{"compound": "Mn3CoSi4", "space_group": "R3", "system": "-3% axial strain along [0001] at fixed cross-section", "method": "vdW-DF-cx", "magnetic moment [μB/atom]": 0.15}
{"compound": "HfFe6Ga6", "space_group": "Immm", "system": "biaxially strained by +3% in the (001) plane", "method": "DFT-LDA", "magnetic moment [μB/atom]": 0.75}